Computed values

reaction Ir(CH2CHCH2)* + H* → Ir* + CH3CHCH2* on Al/Ir-terminated IrAl(110) by harmonic transition-state theory on r2SCAN+rVV10//rev-vdW-DF2 (remark: the same calculation in rev-vdW-DF2 missed its lab check on barriers; a much lower path may exist) -> base-10 logarithm of the per-site forward rate constant in s⁻¹ at 200 °C and unit coverages -2.9, base-10 logarithm of the per-site forward rate constant in s⁻¹ at 300 °C and unit coverages -0.3, base-10 logarithm of the per-site forward rate constant in s⁻¹ at 400 °C and unit coverages 1.5, 300 °C reverse rate constant per site at unit coverages, log10(k/s⁻¹) 9.1
reaction Mo(EtCp)* + O* → Mo(cyclo[C(CHCH3)CHCHCHCH])* + OH* on Mo(110) by harmonic transition-state theory on r2SCAN+rVV10//rev-vdW-DF2 (remark: the same calculation in rev-vdW-DF2 missed its lab check on barriers; the barrier may be too low, as DFT didn't follow the whole path) -> base-10 logarithm of the per-site forward rate constant in s⁻¹ at 200 °C and unit coverages -4.2, base-10 logarithm of the per-site forward rate constant in s⁻¹ at 300 °C and unit coverages -1.3, base-10 logarithm of the per-site forward rate constant in s⁻¹ at 400 °C and unit coverages 0.7, 300 °C reverse rate constant per site at unit coverages, log10(k/s⁻¹) 2.5
elementary step AlH(CH3)Br* + * → AlHBr* + CH3* on Al-terminated Al3Ta(110) by harmonic transition-state theory on rev-vdW-DF2 (remark: this method missed its lab check on barriers) -> lg(k_fwd/s⁻¹) at 200 °C 6.2, lg(k_fwd/s⁻¹) at 300 °C 7.6, lg(k_fwd/s⁻¹) at 400 °C 8.6, 300 °C reverse rate constant per site at unit coverages, log10(k/s⁻¹) 13.1, log₁₀ of the surface reaction probability per collision from the gas phase at 300 °C 0.0
the reaction SiI(CH3)2* → Si(CH3)2* + I* on Cu(111) by harmonic transition-state theory on r2SCAN+rVV10//rev-vdW-DF2 (remark: the same calculation in rev-vdW-DF2 missed its lab check on barriers; an adsorbate has partly split) -> lg(k_fwd/s⁻¹) at 200 °C 13.0, lg(k_fwd/s⁻¹) at 300 °C 13.0, lg(k_fwd/s⁻¹) at 400 °C 12.9
the reaction Rh(acac)3* → Rh(CH3C(O)CHC(CH2)O)(acac)2* + H* on Si-terminated MnP-type RhSi(011) (axes b < a < c), acac: acetylacetonate by harmonic transition-state theory on optB88-vdW//rev-vdW-DF2 (remark: the same calculation in rev-vdW-DF2 missed its lab check on barriers; the barrier may be too low, as DFT didn't follow the whole path) -> lg(k_fwd/s⁻¹) at 200 °C 4.7, lg(k_fwd/s⁻¹) at 300 °C 6.1, lg(k_fwd/s⁻¹) at 400 °C 7.0, 300 °C reverse rate constant per site at unit coverages, log10(k/s⁻¹) -14.4, log₁₀ of the surface reaction probability per collision from the gas phase at 300 °C 0.0
the reaction ring-C6* → chain-C6* on Ru(0001), chain-C6: a chain of bare carbon atoms, ring-C6: a ring of bare carbon atoms by harmonic transition-state theory on RPBE//rev-vdW-DF2 -> lg(k_fwd/s⁻¹) at 200 °C 5.5, lg(k_fwd/s⁻¹) at 300 °C 7.0, lg(k_fwd/s⁻¹) at 400 °C 8.0, 300 °C reverse rate constant, log10(k/s⁻¹) -0.2
the reaction Pt(CH3)* → Pt(CH2)* + H* on Si-terminated PtSi(011) (axes b < a < c) by harmonic transition-state theory on RPBE//rev-vdW-DF2 (remark: the barrier may be too low, as DFT didn't follow the whole path) -> lg(k_fwd/s⁻¹) at 200 °C 2.7, lg(k_fwd/s⁻¹) at 300 °C 4.3, lg(k_fwd/s⁻¹) at 400 °C 5.5, 300 °C reverse rate constant per site at unit coverages, log10(k/s⁻¹) 8.4
surface step RuH(PF3)3(ads) → Ru(PF3)3(ads) + H(ads) on CsCl-structured RuSi(110) with mixed Ru/Si termination by harmonic transition-state theory on rev-vdW-DF2 (remark: this method missed its lab check on barriers) -> lg(k_fwd/s⁻¹) at 200 °C 3.3, lg(k_fwd/s⁻¹) at 300 °C 5.2, lg(k_fwd/s⁻¹) at 400 °C 6.5, 300 °C reverse rate constant per site at unit coverages, log10(k/s⁻¹) 5.5
dissociation of adsorbed CH3CH into adsorbed CH3 and CH on the Si-terminated (112) surface of tetragonal MoSi2 by harmonic transition-state theory on RPBE//rev-vdW-DF2 -> lg(k_fwd/s⁻¹) at 200 °C -5.6, lg(k_fwd/s⁻¹) at 300 °C -2.3, lg(k_fwd/s⁻¹) at 400 °C 0.0
elementary step CH2CHCHCH2* + O* → CH2CHCCH2* + OH* on Rh(111) by harmonic transition-state theory on r2SCAN+rVV10//rev-vdW-DF2 (remark: the same calculation in rev-vdW-DF2 missed its lab check on barriers; the slab's lower magnetic state isn't used) -> base-10 logarithm of the per-site forward rate constant in s⁻¹ at 200 °C and unit coverages -1.0, base-10 logarithm of the per-site forward rate constant in s⁻¹ at 300 °C and unit coverages 1.5, base-10 logarithm of the per-site forward rate constant in s⁻¹ at 400 °C and unit coverages 3.2, 300 °C reverse rate constant per site at unit coverages, log10(k/s⁻¹) 2.7
*SiF4 → *SiF3 + *F on C54-TiSi2(111) (Si-terminated) by harmonic transition-state theory on rev-vdW-DF2 (remark: this method missed its lab check on barriers; DFT didn't follow the whole path) -> lg(k_fwd/s⁻¹) at 200 °C 3.5, lg(k_fwd/s⁻¹) at 300 °C 4.9, lg(k_fwd/s⁻¹) at 400 °C 5.9, 300 °C reverse rate constant per site at unit coverages, log10(k/s⁻¹) 3.6, log₁₀ of the surface reaction probability per collision from the gas phase at 300 °C -8.5
Mo(NH)Br4* → Mo(NH)Br3* + Br* on the Mo/N-terminated β-Mo2N(001) surface by harmonic transition-state theory on rev-vdW-DF2 (remark: this method missed its lab check on barriers) -> lg(k_fwd/s⁻¹) at 200 °C 9.8, lg(k_fwd/s⁻¹) at 300 °C 10.3, lg(k_fwd/s⁻¹) at 400 °C 10.7
elementary step SiH2CH3* + * → CH3* + SiH2* on Si-terminated NiSi2(111) by harmonic transition-state theory on r2SCAN+rVV10//rev-vdW-DF2 (remark: the same calculation in rev-vdW-DF2 missed its lab check on barriers) -> lg(k_fwd/s⁻¹) at 200 °C -2.7, lg(k_fwd/s⁻¹) at 300 °C -0.1, lg(k_fwd/s⁻¹) at 400 °C 1.6, 300 °C reverse rate constant per site at unit coverages, log10(k/s⁻¹) -1.0
surface reaction Ir(CH2CHCH2)2_ads → Ir(CH2CHCH2)(CH2CCH2)_ads + H_ads on single-crystal Ir(211) by harmonic transition-state theory on optB88-vdW//rev-vdW-DF2 (remark: the same calculation in rev-vdW-DF2 missed its lab check on barriers) -> lg(k_fwd/s⁻¹) at 200 °C 7.1, lg(k_fwd/s⁻¹) at 300 °C 8.1, lg(k_fwd/s⁻¹) at 400 °C 8.9, 300 °C reverse rate constant per site at unit coverages, log10(k/s⁻¹) 4.6
AlH(CH3)2Br* → AlH(CH3)Br* + CH3* on Al-terminated γ-TiAl(110) by harmonic transition-state theory on RPBE//rev-vdW-DF2 (remark: a bond is so stretched that an adsorbate may be little more than its pieces; further bonds break past the saddle) -> lg(k_fwd/s⁻¹) at 200 °C 9.4, lg(k_fwd/s⁻¹) at 300 °C 10.0, lg(k_fwd/s⁻¹) at 400 °C 10.5
CH3N(CH2)CHCHN(CH2)CH3(ads) → CH3N(CH2)CHCHN(CH2)CH2(ads) + H(ads) on Ni-terminated δ-Ni2Si(100) (axes b < a < c) by harmonic transition-state theory on RPBE//rev-vdW-DF2 -> lg(k_fwd/s⁻¹) at 200 °C 1.4, lg(k_fwd/s⁻¹) at 300 °C 3.4, lg(k_fwd/s⁻¹) at 400 °C 4.8, 300 °C reverse rate constant per site at unit coverages, log10(k/s⁻¹) 8.8
the reaction SiH2N(C(CH3)(NCH3))(CH3)* → Me-amd* + SiH2* on Si-terminated CoSi2(111), Me-amd: N,N'-dimethylacetamidinate by harmonic transition-state theory on RPBE//rev-vdW-DF2 -> lg(k_fwd/s⁻¹) at 200 °C 3.4, lg(k_fwd/s⁻¹) at 300 °C 5.0, lg(k_fwd/s⁻¹) at 400 °C 6.1, 300 °C reverse rate constant per site at unit coverages, log10(k/s⁻¹) 6.2
the reaction Hf(Cp)* → Hf* + (Cp)* on Hf/N-terminated HfN(100) by harmonic transition-state theory on rev-vdW-DF2 (remark: this method missed its lab check on barriers; the program warned about an electronic state; the saddle has no imaginary mode on a rigid slab; close to its periodic image, so may depend on the cell's size; a much lower path may exist) -> lg(k_fwd/s⁻¹) at 200 °C -4.1, lg(k_fwd/s⁻¹) at 300 °C -1.2, lg(k_fwd/s⁻¹) at 400 °C 0.9, 300 °C reverse rate constant per site at unit coverages, log10(k/s⁻¹) 7.5
surface reaction CHCHCHCHCH_ads → CHCHCHCHC_ads + H_ads on single-crystal Co(0001) by harmonic transition-state theory on RPBE//rev-vdW-DF2 -> lg(k_fwd/s⁻¹) at 200 °C 10.0, lg(k_fwd/s⁻¹) at 300 °C 10.6, lg(k_fwd/s⁻¹) at 400 °C 11.0, 300 °C reverse rate constant per site at unit coverages, log10(k/s⁻¹) 8.5
surface step ScHBr2* + H* → ScBr2* + H2* on the Al/Sc-terminated (111) face of Al3Sc by harmonic transition-state theory on r2SCAN+rVV10//rev-vdW-DF2 (remark: the same calculation in rev-vdW-DF2 missed its lab check on barriers; the saddle is only one stage's, and another may be higher; DFT didn't follow the whole path) -> base-10 logarithm of the per-site forward rate constant in s⁻¹ at 200 °C and unit coverages 3.6, base-10 logarithm of the per-site forward rate constant in s⁻¹ at 300 °C and unit coverages 5.3, base-10 logarithm of the per-site forward rate constant in s⁻¹ at 400 °C and unit coverages 6.5, 300 °C reverse rate constant per site at unit coverages, log10(k/s⁻¹) 10.0
*CHNH → *HCN + *H on the Si/Ti-terminated Ti5Si3(0001) facet by harmonic transition-state theory on RPBE//rev-vdW-DF2 (remark: its magnetic state may differ from rev-vdW-DF2's; the program warned about an electronic state) -> lg(k_fwd/s⁻¹) at 200 °C 6.2, lg(k_fwd/s⁻¹) at 300 °C 7.4, lg(k_fwd/s⁻¹) at 400 °C 8.3, 300 °C reverse rate constant per site at unit coverages, log10(k/s⁻¹) -7.5
elementary step Ti(C2H4)Cl3* + * → TiCl3* + C2H4* on Al-terminated Al3Ti(110) by harmonic transition-state theory on r2SCAN+rVV10//rev-vdW-DF2 (remark: the same calculation in rev-vdW-DF2 missed its lab check on barriers) -> lg(k_fwd/s⁻¹) at 200 °C 6.0, lg(k_fwd/s⁻¹) at 300 °C 7.3, lg(k_fwd/s⁻¹) at 400 °C 8.2
reaction TaCp(CO)* → Ta(Cp)* + CO* on Si-terminated TaSi2(10-12) by harmonic transition-state theory on optB88-vdW//rev-vdW-DF2 (remark: the same calculation in rev-vdW-DF2 missed its lab check on barriers; the surface itself rearranges) -> lg(k_fwd/s⁻¹) at 200 °C 7.2, lg(k_fwd/s⁻¹) at 300 °C 8.4, lg(k_fwd/s⁻¹) at 400 °C 9.2
reaction NH2* → NH* + H* on Si-terminated ZrSi2(021) (axes c < a < b) by harmonic transition-state theory on r2SCAN+rVV10//rev-vdW-DF2 (remark: the same calculation in rev-vdW-DF2 missed its lab check on barriers) -> lg(k_fwd/s⁻¹) at 200 °C -0.5, lg(k_fwd/s⁻¹) at 300 °C 1.9, lg(k_fwd/s⁻¹) at 400 °C 3.5, 300 °C reverse rate constant per site at unit coverages, log10(k/s⁻¹) 0.6